First-principles data

[HSE06 ΔSCF on r2SCAN+rVV10 geometries] α-Al2O3 (0001) (hydroxylated, bridging OH: 15.3 nm⁻²), Cl atom (in Cl2OV; bonded to V; accepting an H bond from O; Cl-V 2.24 Å) of the adsorbed product of the step O-H* + VOCl3 → O-VOCl2* + HCl, adsorption density 0.73 nm⁻² (remark: its lab check passed, but had no case like this; the product may have lower forms): Cl 2p3/2 binding energy (referenced to the vacuum level of the adsorbate-free surface, calibrated to one measured line) = 202.65 eV
[HSE06 ΔSCF on r2SCAN+rVV10 geometries] amorphous HfO2 with 6.7 F per nm², Cl atom (bonded to B) of intact adsorbed BCl3, coverage 0.84 per nm² (remark: its lab check passed, but had no case like this; one small patch, and a learned potential made the glass; the surface is metastable, as it has a lower form): Cl 2p3/2 binding energy (referenced to the vacuum level of the adsorbate-free surface, calibrated to one measured line) = 204.56 eV